Calculated properties

When SrCaTiO4 in I4mm, tetragonal (biaxial ε∥ = -1%, (001) plane) is calculated with RPBE, the theoretical smallest valence-to-conduction band gap at the same k-point is 2.176 eV. When MoZr2C2N in P3m1, trigonal is calculated with DFT (PBE) (remark: doubtful: it includes the strain energy of another functional's geometry), the heat of formation is -0.87 eV/atom. We ran DFT (PBEsol) on Pb3ZrTi2O9 in Cmmm, orthorhombic (at 8 GPa) and found that its V/N is 12.3 Å³/atom. When ordered ScTa0.5Nb0.5O4 in P2, monoclinic is calculated with DFT-LDA, the heat of formation is -3.69 eV/atom.